Calculated properties

Within DFT (r2SCAN), a neutral Al-site vacancy in MgCu2-type CaAl<sub>2</sub> (Al-rich environment, 24 atoms per supercell) (remark: doubtful: it includes the strain energy of another functional's geometry) is found to have a defect formation energy of 1.48 eV.